Simulation summary

Compound & Symmetry & System & Method & Remark & Result \\
\hline
the gas-phase reaction Ge(dmamp)2 + H2O → Ge(OH)(dmamp) + Hdmamp & - & dmamp: 1-dimethylamino-2-methyl-2-propoxo & transition-state theory on PBE0-D3(BJ) & not checked against measurements; the barrier from the reactants' complex may be much higher & log10(k′/s⁻¹), with k′ the pseudo-first-order rate constant at 100 Pa co-reactant and 200 °C -3.9; log10(k′/s⁻¹), with k′ the pseudo-first-order rate constant at 100 Pa co-reactant and 300 °C -2.9; log10(k′/s⁻¹), with k′ the pseudo-first-order rate constant at 100 Pa co-reactant and 400 °C -2.1 \\
polar o-ZrO$_2$ with 3.12% of the cations replaced by Sr and 1.56% of the O sites left vacant as compensation & - & in-plane lattice fixed to the polar phase's (001) plane at -1% biaxial strain, most stable orientation of this phase, one Zr$_{31}$SrO$_{63}$ special quasirandom structure & HSE06 on r²SCAN+rVV10 geometries & not checked against measurements & calculated energy gap (counting any defect levels) 5.12 eV \\
a-InGaZnO$_4$ at a low density of 5.53 g/cm³ & - & Ga atom (bonded to 5 O; 3.85 Å from the defect) at interstitial H (charge +1; as a hydroxyl; nearest metals Ga at 2.4 Å, In at 2.7 Å, Ga at 2.8 Å, Zn at 2.9 Å and In at 3.5 Å) & DFT (r2SCAN) & such values missed their lab check; a learned potential made the glass & ⁷¹Ga QCC (C_Q) 8.9 MHz; EFG asymmetry parameter η 0.88 \\
initially bare Si0.5Ge0.5(100), with buckled dimers (p(2×2)), after adsorbing 4.9 HF per nm² & - & removal of one surface atom as SiF3(g), 1.23 nm² cell & rev-vdW-DF2//r²SCAN+rVV10 & not checked against measurements; a rebuilt layer, which a real surface needn't reach; an upper bound; one random arrangement of the alloy & removal energy at the easiest site found, with any ligands taken from the surface 3.19 eV \\
bulk crystalline LaCl$_3$ & P63/m & etch reaction LaCl3(s) + PMe3(g) → LaCl3(PMe3)(g) & ωB97M-V//r²SCAN+rVV10 & only r2SCAN+rVV10 has a lab check's verdict & overall reaction energy, normalized per atom removed 2.55 eV \\
the aqueous cleavage of the P-O bond of [PH(O)2-OPH(O)2]²⁻ by water & - & 3 further explicit waters, in pure water, associative path & LC-ωPBE-D3(BJ)/SMD//B3LYP-D4 & this method missed its lab check; in ωB97M-V/SMD it lies below a neighboring minimum, so is no barrier from that side; continuum solvation is poor at so high a charge & ΔG(isolated reactants → transition state 2) for cleavage of the P–O bond at 25 °C 96.4 kJ/mol \\
Pca2₁ ZrO$_2$ with In on 3.12% and Ta on 3.12% of the cation sites & - & all stresses relaxed to zero, one SQS model Zr$_{30}$InTaO$_{64}$, homogeneous (not domain-wall) switching with polar and spacer layers swapped & DFT (r2SCAN) & not checked against measurements; another path to the same state is lower & ΔE$_{sw}$ (switching barrier) 66.6 meV per formula unit \\
As dangling bond backed by one As atom, one Ga atom and one In atom near the Al$_2$O$_3$ interface with the As-terminated (001) face of In$_{0.5}$Ga$_{0.5}$As & - & 1.4 Å into the In0.5Ga0.5As from interface 2, the lower As-terminated (001) face of In0.5Ga0.5As against Al2O3, total charge 0, reaction: among the atoms of As• + HF, a step that breaks As-H and forms As-H & RPBE & one path at one site in one model; a more direct path may be much lower; more than one step, with one saddle converged; not checked against measurements & TS energy referenced to the separated reactants, neutral dangling bond and gas-phase HF 1.07 eV \\
diamond cubic Si & Fd-3m & B on Si's site next to Sb on Si's site, charge 0, C3v symmetry & PBEsol at r²SCAN's lattice & - & mean bond length d_B–Si from the defect B to its 3 nearest Si atoms (64-atom host supercell, 1×1×1 k-mesh) 2.068 Å \\
C54-TiSi$_2$(111) slab with one B atom substituted at the Ti site 1.8 Å below its Si-terminated surface & - & a < b < c setting, B relaxes off-site & rev-vdW-DF2 & this method missed its lab check on pure metals; the clean surface is partly reconstructed; a host atom moved far off its site; metastable, as the impurity lies lower away from the site & E$_{form}$(B_Ti) with respect to BH$_3$(g) − 3/2 H$_2$(g) and solid Ti 2.92 eV \\
Bi at the Σ5 (210)[001] symmetric tilt grain boundary in fcc Cu & - & substituting for Cu 1.7 Å from the boundary plane, one solute atom per 0.86 nm² & DFT (r2SCAN) & this method missed its lab check & energy change on moving the solute from a substitutional site in bulk Cu to the segregation site -0.97 eV \\
slab model of the orthorhombic Pca21 HfO$_2$ (011) surface (free-standing, 8 cation layers) & - & top and bottom surfaces each with 1 adsorbed HCl per 37 Å² cell, polar direction c & r²SCAN on r²SCAN+rVV10 geometries & not checked against measurements; includes the effect of the field from its faces' net charge; it may have no barrier to the lower form; rough, as the bare film leaves this phase; only metastable & adsorption energy per HCl relative to the bare film (negative if favorable) -1.485 eV \\
PdTe$_2$ & P$\bar{3}$m1 & - & PBEsol + Boltzmann transport with electron-phonon scattering & the same calculation in r2SCAN missed its lab check on Hall coefficients for a constant mean free path; without dispersion, so weakly bound layers or chains may lie too far apart & ordinary low-field Hall coefficient R$_H$ for B ∥ a at 295 K (negative for electrons) -2.25 ×10⁻¹⁰ m³/C; 295 K low-field ordinary Hall coefficient (B along c, electrons negative, holes positive) -2.07 ×10⁻¹⁰ m³/C; ordinary ⟨R$_H$⟩ (295 K, B → 0, orientation average) -2.19 ×10⁻¹⁰ m³/C; μ$_{Hall}$ (295 K, e-ph scattering only, from direction-averaged quantities) 13 cm² V⁻¹ s⁻¹ \\
4H-SiC & - & migration of the B$_\text{C}$–V$_\text{C}$ pair, path: the lowest for long-range travel within one plane, charge -1 & DFT (PBEsol) & a rival form or path lies close; not checked against measurements & ΔP$_{min}$, lowest principal value of the transition-state elastic dipole tensor less the orientational average of the ground-state one (P > 0 for expansion) -11.8 eV; intermediate principal value of the saddle-point elastic dipole tensor relative to the orientation-averaged ground state (positive = expansive) -10.5 eV; max. principal value of the migration dipole tensor, transition state minus orientational average of the ground state (> 0 for expansion) 28.3 eV \\
interstitial O near the interface of orthorhombic HfO2(100) on amorphous SiO2 & - & 1.3 Å into the amorphous SiO2 from interface 1, bonded to 1 O + 1 Si at charge 0, bonded to 1 Hf + 1 Si at charge -2 & HISS & one site in one model; the same calculation in HSE06 missed its lab check & ε(0/-2) above the valence band of orthorhombic-phase HfO$_2$ 2.81 eV \\
intact N$_2$ molecule in the interstitial space of amorphous In–Ga–Zn oxide (In/Ga/Zn = 2/1/2) & - & relative to N$_2$ gas with E$_F$ at the conduction band minimum, for a void-adjacent site whose q = 0 configuration is N$_2$ bound end-on to Zn at 2.34 Å, distal N not metal-bound & HISS & a learned potential made the glass; not checked against measurements; without dispersion; one site in one model & formation energy of the defect in the 0 charge state 1.51 eV \\